compound & space group & case & functional & remark & E_f [eV] \\
\hline
CsPd2F5 & C2/c, No. 15 & neutral F monovacancy (VF) (site 1 of 2), 32-atom cell, from the pure elements & HSE06 & doubtful: it includes the strain energy of another functional's geometry & -1.33 \\
HfCo2 & Fd-3m, No. 227 & neutral Co monovacancy (VCo), 24-atom cell, Hf-rich & PBEsol & doubtful: the cells may differ in a second way, such as a distortion that only some of them made, so their differences needn't come from the stated change & 1.96 \\
Sn7SiGe8 & P1, No. 1 & neutral Si antisite on the Ge site (SiGe) (site 1 of 8), 32-atom cell, from the pure elements & SG4 & doubtful: it includes the strain energy of another functional's geometry & 0.23 \\
HfWSi & Pnma & neutral Hf vacancy, 24-atom cell, from the pure elements & rev-vdW-DF2 & doubtful: it includes the strain energy of another functional's geometry & 3.92 \\
ZrTi6VN4 & Amm2, No. 38 & neutral Ti monovacancy (v_Ti) (site 2 of 3), 24-atom cell, from the pure elements & r2SCAN & - & 3.76 \\
InAl3PAs3 & Pmm2 & neutral P-on-In antisite, 32-atom cell, from the pure elements & HSE06 & - & 2.58 \\
Ga2NAs & Pmc21, No. 26 & neutral Ga monovacancy (VGa) (site 2 of 2), 32-atom cell, from the pure elements & r2SCAN & - & 2.94 \\
Mo2S3Te & C2/m & neutral Mo-on-Te antisite, 24-atom cell, from the pure elements & r²SCAN+rVV10 & - & 4.06 \\
Zr3TiAs4 & P3m1, No. 156 & neutral Zr monovacancy (VZr) (site 3 of 3), 32-atom cell, from the pure elements & LDA & doubtful: it includes the strain energy of another functional's geometry & 3.57 \\
Mg7TiH16 & Fm-3m, No. 225 & neutral Ti antisite on the Mg site (TiMg) (site 2 of 2), 24-atom cell, from the pure elements & TPSS & doubtful: it includes the strain energy of another functional's geometry & -1.21 \\
HfZrSe3Te & P-3m1 & neutral Se vacancy (site 1 of 3), 36-atom cell, from the pure elements & HSE06+D3(BJ) & doubtful: it includes the strain energy of another functional's geometry & 4.51 \\
BiSO & I4/mmm & neutral S vacancy, 30-atom cell, from the pure elements & r²SCAN+D3(BJ) & - & 0.76 \\
Y2CrPt3Si4 & P-4m2, No. 115 & neutral Pt antisite on the Si site (PtSi) (site 1 of 3), 30-atom cell, from the pure elements & PET-OMat-S (machine-learned potential) & - & 0.96 \\
La2TaN3O & Immm, No. 71 & neutral Ta monovacancy (VTa), 35-atom cell, from the pure elements & r2SCAN & doubtful & 11.37 \\
CdSnGe2O7 & Imma, No. 74 & neutral O monovacancy (VO) (site 1 of 4), 44-atom cell, from the pure elements & HSE06 & - & 3.59 \\
CoNiAs & P-62m, No. 189 & neutral H in an interstitial position (H_i), 27-atom cell, from the pure elements & HSE06 & doubtful: it includes the strain energy of another functional's geometry & 0.46 \\